Simulation summary

pristine Cu(111), reaction [C6H6N]* + SiH3(NSi2H6) → NSi2H6* + [C6H6N]SiH3 at a full inhibitor layer of aniline (bound by aniline → C6H6N* + ½ H2; 5.4 per nm²), less one molecule per cell,, 1.48 nm² slab cell, gas phase at 10 Pa; transition-state theory on rev-vdW-DF2//r2SCAN+rVV10 (remark: not checked against measurements; a higher saddle may lie on the way; from a constrained structure, not a true saddle; the top may be a constrained point on the way into the layer; with estimated vibrations); log10 of the first-order rate constant for reaction of the adsorbed species, in s⁻¹, at 250 °C -10.5
amorphous HfO₂ film surface with an areal OH density of 6.7/nm², reaction [C7H5O2]* + Hf(NMe2)4 → NMe2* + [C7H5O2]Hf(NMe2)3* (Hf(NMe2)4 = tetrakis(dimethylamido)hafnium) at a full inhibitor layer of benzoic acid (bound by PhCOOH + OH* → C7H5O2* + H2O; 5.0 per nm²), less one molecule per cell,, 1.19 nm² slab cell, gas phase at 10 Pa; transition-state theory on HSE06-D3(BJ)//r2SCAN+rVV10 (remark: not checked against measurements; from a constrained structure, not a true saddle; one patch of a glass that a learned potential made; with estimated vibrations); log10 of the first-order rate constant for reaction of the adsorbed species, in s⁻¹, at 250 °C -31.5